DFT results

1. wurtzite ZnO (P63mc), (10-10) surface, 8.5 Å film: PBE+D4 (remark: doubtful: it includes the strain energy of another functional's geometry) surface energy 1.09 J/m2
2. (11-20) RbLaS2 surface (R-3m), film thickness 8.5 Å: PBEsol surface energy 0.63 J/m2